Simulation summary

r²SCAN+rVV10 predicts that a shorted capacitor of polar (Pca21) Hf0.5Zr0.5O2 (001) between Ti-ended TiN(111) electrodes (8 cation planes thick, ordered alloy, rock-salt TiN strained to fit the film, abrupt single-domain model, polarization counted from cubic fluorite, polarized from bottom to top, with one added H atom between cation planes 2 and 3 from the bottom, one per 79 Å², neutral cell) (remark: not checked against measurements; the defect may be spread over several sites; the film became distorted at an interface) has a relaxed separation between the added H and the closest Zr of 2.03 angstrom, a relaxed separation between the added H and the closest O of 2.31 angstrom and a relaxed separation between the added H and the closest Hf of 2.26 angstrom.